S6 Ta3 Y1 (P6₃22, No. 182)
functional: HSE06
enthalpy of formation: -1.6 eV per atom

Cs2BaGeCl6 (Cm)
functional: r2SCAN
enthalpy of formation: -2.0 eV per atom